DFT-HSE06 predicts that AlCd$_{2}$AgTe$_{4}$ (I-42m) (+3% equibiaxial strain in (001), other strain components zero) has a ⟨d$_{NN}$⟩ of 2.755 angstrom, a shortest bond length from Cd to its first coordination sphere of 2.892 angstrom and a longest Cd bond length in the first coordination shell of 2.892 angstrom.
DFT-HSE06 predicts that PbIn$_{2}$CaI$_{6}$ (R3) has an average volume per atom of 45.7 Å³/atom.
PET-MAD-S 1.6 (machine-learned potential) predicts that Ga7P2Bi3Sb2 (R3m) has a G$_{VRH}$ of 30.46 GPa, a Young's modulus (Voigt–Reuss–Hill average) of 76.04 GPa, an elastic tensor component C$_{11}$ of 92.34 GPa, an elastic tensor component C$_{12}$ of 30.28 GPa, an elastic tensor component C$_{13}$ of 25.27 GPa and an elastic tensor component C$_{33}$ of 106.8 GPa.
DFT-HSE06 gives Cd$_{2}$Si$_{2}$AsN$_{3}$ (C2) a m$_{e}$* of 0.20 mₑ.
optB86b-vdW predicts that MoW$_{2}$TaSi$_{8}$ (Cmmm) has an average volume per atom of 13.8 Å³/atom.
DFT-r2SCAN gives Pt3Al (Pm-3m) (-0.75% uniaxial strain along [111]) (remark: without LO-TO splitting) a highest phonon wavenumber at q = 0 (without LO–TO splitting) of 218 cm^-1.
PBE0 gives ordered BaZr$_{0.5}$Ti$_{0.5}$S$_{3}$ (Fm-3m) a computed minimum direct band gap of 1.399 eV.
CHGNet 0.3.0 (machine-learned potential) predicts that delta′-NbN (P6$_{3}$/mmc) (+1.5% [1-100] uniaxial strain, lateral dimensions fixed) has a lowest zone-centre optic mode frequency (negative when imaginary) of 83.53 cm^-1.
TM predicts that Y$_{2}$BaS$_{3}$ (P-3m1) has an E$_{form}$ of -2.19 eV atom⁻¹.
HSE06+BSE predicts that KBa2ReO6 (Fm-3m) has a binding energy E$_{b}$ of the lowest-energy direct exciton of 1.442 eV and an optical gap (lowest bright exciton) of 2.381 eV.
PBEsol+SOC gives AuNiSr$_{2}$P$_{2}$ (P-6m2) a density of states within about 0.2 eV of the Fermi energy of 0.420 states/eV per atom.
HSEsol gives InPt$_{2}$Zn (Pmm2) (remark: without LO-TO splitting) a highest phonon wavenumber at q = 0 (without LO–TO splitting) of 199 cm^-1.